Computed values

## amorphous oxide of In and Zn in the atomic ratio 1:3, Zn atom (bonded to 4 O; 3.63 Å from the defect) at an O vacancy holding two H (charge +2; as one H on metal and a hydroxyl; the missing O was bonded to 1 In and 3 Zn; nearest metals Zn at 2.0 Å, Zn at 2.3 Å, Zn at 2.4 Å, In at 2.4 Å and Zn at 3.2 Å)
r2SCAN meta-GGA results
remark: not checked against measurements; a learned potential made the glass; without the cell's charged background, about 0.2 eV higher per unit of positive charge; with the core hole its sign may differ
initial-state Zn 1s binding energy relative to the average for zinc in the defect-free film: -0.13 eV
initial-state Zn 1s core-level binding energy shift relative to the same atom in the defect-free structure: 0.01 eV

## ZrNiAl-type LaPtSn, r2SCAN structure
HSE06 hybrid DFT results
vF (Fermi-surface average): 4.71 ×10⁵ m/s

## H-passivated Si(110) surface with one H bonded to each top-layer Si, band of the Mo-Cl stretch of Cl bonded to Mo (mixed with the motion of the slab's own bonds; one mode per cell) at the reacting site after the step Si-H* + MoO2Cl2 → Si-MoO2Cl* + HCl, 1.3 nm² cell
DFT (PBEsol) results
remark: not checked against measurements; a dipole slope is far from the other methods'; the product may have lower forms
infrared intensity per cell for polarization perpendicular to the surface: 8.8 km/mol

## one In atom filling a monovacancy 2.2 Å beneath the Nb(110) surface
r²SCAN+rVV10 on rescaled rev-vdW-DF2 geometries results
remark: the same calculation in rev-vdW-DF2 missed its lab check on pure metals
substitutional incorporation energy (In source: gaseous InH3 minus 3/2 H2, Nb sink: crystalline Nb): -1.99 eV
energy of the impurity at this site relative to the same kind of site 4.6 Å deep (negative means more stable here): 0.50 eV

## monolayer BN on a polar monolayer of α-In2Se3-type Al2Se3, √7×√7 on √3×√3 cells, rotated by 11°, the polar layer strained to fit
r²SCAN+rVV10 results
remark: not checked against measurements
biaxial strain of the α-In2Se3-type Al2Se3 layer: 1.8 %
magnitude of the electrostatic potential step across a lone α-In2Se3-type Al2Se3 layer on this lattice: 1.890 V
BN layer biaxial strain: 0.00 %

## oxygen-vacancy–sulfur complex near the interface of an amorphous HfO2 film on amorphous In2O3, 2.0 Å into the amorphous HfO2 from interface 1
HSE06 hybrid DFT results
remark: one site in one model; includes a wider rearrangement of the stack; this method missed its lab check
(+4/+2) charge transition level above the a-In2O3 VBM: 1.90 eV

## Ta(HCl)NCl adsorbed on the N termination of epsilon-TaN(10-11)
RPBE//rev-vdW-DF2 results
remark: the same calculation in rev-vdW-DF2 missed its lab check; some starts fell apart, so it may be short-lived
ΔEf [Ta(s), HCl(g), NH3(g), H2(g) reference]: -2.10 eV

## the reactant complex of the gas-phase protolysis Co(tmeda)Cl2 + CH3OH → Co(tmeda)(CH3O)Cl + HCl, quartet; tmeda: tetramethylethylenediamine
ωB97X-D3(BJ) results
H–Cl distance (bond formed in the reaction): 2.26 Å
H–Cl Mayer BO (bond made in the reaction): 0.09

## low-density non-crystalline InGaZnO4 (mass density 5.53 g/cm³), O atom (bonded to 2 In, 1 Ga and 1 Zn at 1.85 to 2.30 Å), defect-free, quenched sample 8
LAK on r²SCAN geometries results
remark: such values missed their lab check; a learned potential made the glass
oxygen-17 quadrupolar coupling C_Q: 3.38 MHz

## unsupported (100) nanosheet comprising 6 cationic layers of antipolar Pbca-ZrO2, indexed on a 10.1 × 5.3 × 5.1 Å cell, with 2 × (O added as a peroxide) on each face per 27 Å² cell
one-shot HSE06 on r²SCAN+rVV10 orbitals and geometries results
remark: not checked against measurements
specific surface energy (mean of both faces, relative to the crystal and free O2 at 0 K): 2.1 J/m²
energy with respect to the bulk monoclinic (P21/c) phase and isolated O2 at 0 K: 637.3 meV per cation
energy of the parent bulk crystal relative to the bulk monoclinic (P21/c) phase: 54.5 meV per cation
energy change on O2 uptake by the bare film to form peroxide, per oxygen atom added (negative if favored): 0.283 eV
ionization energy shift with respect to the bare film (referenced to the bulk band edge, average of both faces): 1.67 eV

## Co(0001) with 1.2×10¹⁴ cm⁻² Cl adsorbed on the terrace, etch step *CoCl + *Cl → CoCl2(g) (the Co is an adatom, and takes Cl from the terrace), 0.84 nm² cell
rev-vdW-DF2//r²SCAN+rVV10 results
remark: not checked against measurements
ΔE_rxn (to adsorbed products): 0.07 eV

## amorphous oxide of In and Zn in the atomic ratio 1:1, H atom (neighbours In at 1.84 Å (which has 5 O), Zn at 1.93 Å (4 O); nearest O at 2.42 and 2.53 Å) at interstitial H (charge -1; as H on metal; nearest metals In at 1.8 Å, Zn at 1.9 Å, In at 2.5 Å, In at 2.8 Å and Zn at 2.8 Å)
r2SCAN meta-GGA results
remark: such values missed their lab check, which had only other elements; a learned potential made the glass; usually not the lowest form at this charge
²H C_Q: 0.052 MHz
η (EFG): 0.12

## clean Si(001)-2x1, one subsurface Ga just under the site, reaction SiH4(g) → SiH3* + H* (dissociative adsorption) at the two atoms of one dimer (bare Si and bare Si), 2.36 nm² cell
r²SCAN+rVV10 results
Si-Si internuclear distance across the new bond in the optimized product structure: 2.34 Å
H-Si bond length of the newly formed bond in the product: 1.49 Å

## IrSi (Pnma, orthorhombic), freestanding [010]-oriented nanowire, 0.74 nm in diameter,, 10 atoms per repeat, as Ir5Si5, 300 K, current along the wire
RPBE on rescaled r²SCAN geometries results
remark: not checked against measurements; functionals differ widely on its moments; its moments gain little, and may vanish with more k-points
ballistic conductance G with a rigid -0.2 eV shift of the Fermi level: 2.15 G₀
ballistic conductance G with a rigid -0.1 eV shift of the Fermi level: 3.01 G₀
ballistic conductance G with a rigid +0.1 eV shift of the Fermi level: 4.51 G₀
ballistic conductance G with a rigid +0.2 eV shift of the Fermi level: 4.15 G₀

## CH3CHOH adsorbed on the Ru(0001) surface with 1.9 preadsorbed EtCp ligands per nm², 1.59 nm² cell
RPBE//rev-vdW-DF2 results
remark: the same calculation in rev-vdW-DF2 missed its lab check on clean surfaces
formation energy taking CH4(g), H2O(g) and H2(g) as reference states: 2.70 eV

## Ru_2 cluster on the bare buckled-dimer Ge(100) surface in its p(2×2) cell, lowest form found, including any reaction with the surface
r²SCAN+rVV10 results
remark: this method missed its lab check; an atom lies within the surface; it reacts with the surface, and a lower structure may well be missing
energy per atom relative to the bulk metal: 1.54 eV
per-atom atomization energy of the supported cluster, to free atoms and the bare surface: 5.13 eV